According to r²SCAN, GaSr2BaO4F in I4/mcm has an avg. on-site spring constant k of Ba of 95 N/m, an avg. on-site spring constant k of Sr of 134 N/m, an avg. on-site spring constant k of Ga of 367 N/m, an avg. on-site spring constant k of O of 155 N/m and an avg. on-site spring constant k of F of 71 N/m.

According to r²SCAN+rVV10, ZrCs4O4 in P21/c (evaluated at temperature T = 300 K) has a cutoff frequency for 50% of the phonon heat transport of 26 cm-1 and a cutoff frequency for 90% of the phonon heat transport of 258 cm-1.

At the r²SCAN level, CuSc5Se8 in F-43m shows a one-dimensional r.m.s. amplitude of vibration of copper atoms at 298 K of 0.124 Å, a one-dimensional r.m.s. amplitude of vibration of scandium atoms at 298 K of 0.102 Å and a one-dimensional r.m.s. amplitude of vibration of selenium atoms at 298 K of 0.100 Å.

According to r²SCAN+rVV10, WCu2Te4 in P-42m (evaluated at temperature T = 600 K) has a median phonon mean free path for heat conduction of 27 nm, a median group velocity of heat-carrying phonons of 1.5 km s⁻¹ and a median heat-carrier lifetime of 15 ps.

At the r²SCAN level, Tm3Au3Sb4 in I-43d (at 300 K) shows a lattice thermal conductivity κ_L of 1.2 W/(m K), a monoisotopic lattice thermal conductivity of 1.2 W/(m K), a lattice thermal conductivity of a polycrystal with 100 nm grains of 0.78 W/(m K), a lattice heat diffusivity of 0.68 mm²/s, an isochoric volumetric heat capacity of 1.72 MJ/(m³ K) and a specific-heat-weighted anharmonic phonon linewidth in percent of frequency of 1.7.

According to r²SCAN, LaVO4 in I41/a has a wavenumber of the most intense infrared band of 754 cm-1, an absolute infrared intensity of the most intense band of 3510 km/mol, a total integrated IR intensity of 6527 km/mol and a highest polar LO phonon frequency of 913 cm-1.

According to r²SCAN with spin–orbit coupling, TiS5 in Cmcm (remark: The undoped crystal's own electrons and holes change the coefficient by 10 μV/K or more up to 10¹⁹ per cm³ at 300 K, up to 10¹⁹ at 600 K and up to 10²⁰ at 900 K, and the second set's often at heavier doping and lower temperature too. Those values, of which some even have their sign reversed, hang on the gap, and on giving electrons and holes the same relaxation time. r2SCAN usually makes a gap too narrow. HSE06 gives these bands a gap of 0.06 eV) has a conductivity-to-relaxation-time ratio (undoped, c direction, 300 K) of 2.9 ×10¹⁸ per Ω m s, a conductivity-to-relaxation-time ratio (undoped, c direction, 600 K) of 7.8 ×10¹⁸ per Ω m s and a conductivity-to-relaxation-time ratio (undoped, c direction, 900 K) of 13 ×10¹⁸ per Ω m s.

According to r²SCAN+rVV10 and r²SCAN, cristobalite-like GeSe2 in I-42d has an average LO phonon energy of 22 meV.